formula	system	functional	remark	0 K thermochemical threshold energy [eV]
gas-phase dissociative ionization e⁻ + AlCl(OiPr) → Al(OiPr)⁺ + Cl + 2 e⁻	-	CCSD(T)//ωB97X-D3(BJ)	not checked against measurements	11.51
formation of the HfFCl2⁺/Cl⁻ ion pair in electron collisions with free HfFCl3 molecules	-	r²SCAN-D4//ωB97X-D3(BJ)	not checked against measurements	9.56
the gas-phase dissociative electron attachment e⁻ + IrOF → IrO + F⁻	-	r²SCAN-D4//ωB97X-D3(BJ)	not checked against measurements; a ground state's spin is unsure	2.14
the gas-phase ion-pair formation e⁻ + MgI(NH2) → Mg(NH2)⁺ + I⁻ + e⁻	-	CCSD(T)//ωB97X-D3(BJ)	not checked against measurements	7.63
the gas-phase dissociative electron attachment e⁻ + LaH(NHMe)2 → La(NHMe)2⁻ + H	-	r²SCAN-D4//ωB97X-D3(BJ)	not checked against measurements	2.26
gas-phase dissociative ionization e⁻ + PdCpF → PdF + Cp⁺ + 2 e⁻	-	B2GP-PLYP-D3(BJ)//ωB97X-D3(BJ)	not checked against measurements; a ground state's spin is unsure	10.58
gas-phase dissociative ionization e⁻ + Sr(C5Me5) → Sr + C5Me5⁺ + 2 e⁻	-	r²SCAN-D4//ωB97X-D3(BJ)	not checked against measurements	9.37
appearance of F⁺ from gaseous TiF3(OH) under electron impact (co-products: TiF2(OH) + 2 e⁻)	-	B2GP-PLYP-D3(BJ)//ωB97X-D3(BJ)	not checked against measurements	23.10
the gas-phase dissociative electron attachment e⁻ + SiH(OEt) → Si(OEt) + H⁻	-	B2GP-PLYP-D3(BJ)//ωB97X-D3(BJ)	not checked against measurements	2.57
gas-phase dissociative electron attachment e⁻ + Hf(OMe)4(AsH3) → Hf(OMe)3(AsH3) + OCH3⁻	-	PBE0-D3(BJ)//ωB97X-D3(BJ)	not checked against measurements	3.41
gas-phase dissociative ionization e⁻ + WF5(OEt) → WF4(OEt)⁺ + F + 2 e⁻	-	B2GP-PLYP-D3(BJ)//ωB97X-D3(BJ)	not checked against measurements	12.65
gas-phase ion-pair formation e⁻ + Mo(PhEt)(CO)2 → Mo(CO)2⁻ + PhEt⁺ + e⁻	PhEt: ethylbenzene	ωB97M-V//ωB97X-D3(BJ)	not checked against measurements	10.56
loss of O⁻ from MoOI2 on gas-phase electron attachment to leave neutral MoI2	-	ωB97M-V//ωB97X-D3(BJ)	not checked against measurements; unsure, as CCSD(T) disagrees	4.97
dissociative electron attachment to gas-phase C2F5 forming CF2⁻ and CF3	parent molecule: pentafluoroethyl radical	B2GP-PLYP-D3(BJ)//ωB97X-D3(BJ)	not checked against measurements	2.18
dissociative (e,2e) ionization of gas-phase ZrO(OH)2 to OH⁺ and neutral ZrO(OH)	-	B2GP-PLYP-D3(BJ)//ωB97X-D3(BJ)	not checked against measurements	18.15
capture of a free electron by vapor-phase CoO(OH) with dissociation to CoO⁻ + OH	-	PBE0-D3(BJ)//ωB97X-D3(BJ)	not checked against measurements; a ground state's spin is unsure	2.36